At the r²SCAN level, a (001)-oriented scheelite-type CsTcO4 surface (10.4 Å slab) shows a surface energy per unit area of 0.14 J/m^2.
At the r²SCAN level, a (11-20)-oriented Ti2PtNiAl2 surface (P-6m2) (8.7 Å slab) shows a surface energy per unit area of 2.02 J/m^2.
According to r²SCAN, a (110)-oriented HfVAu4 surface (P4/mmm) (4.9 Å slab) (remark: doubtful) has a surface energy per unit area of 1.13 J/m^2.
At the vdW-DF3-opt2 level, the (311) surface of WRh3 (Pm-3m) (10.4 Å film) (remark: doubtful: it includes the strain energy of another functional's geometry) shows a surface energy per unit area of 3.05 J/m^2.
At the r²SCAN level, the (110) surface of Ag5Ga4 (I4/mmm) (21.0 Å film) (remark: doubtful: the cells may differ in a second way, such as a distortion that only some of them made, so their differences needn't come from the stated change) shows a surface energy per unit area of 0.48 J/m^2.
At the HSE03 level, a (110)-oriented HfZr4N surface (P-1) (7.4 Å slab) (remark: doubtful: it includes the strain energy of another functional's geometry) shows a surface energy per unit area of 1.92 J/m^2.
At the PET-OMat-S+D3(BJ) (machine-learned potential) level, a (11-20)-oriented CsLi2BiBr6 surface (R-3) (10.4 Å slab) shows a surface energy per unit area of 0.23 J/m^2.
According to HSE, a (110)-oriented ScZrRuIr surface (F-43m) (11.4 Å slab) (remark: doubtful: it includes the strain energy of another functional's geometry) has a surface energy per unit area of 2.37 J/m^2.